HSE06 + SOC run on tetragonal VZnAgO4 (I-4), n-type carriers finished: (S²σ/τ)_max at room temperature subject to abs(S) ≥ 100 μV/K = 5.2 ×10¹⁰ W/(m K² s)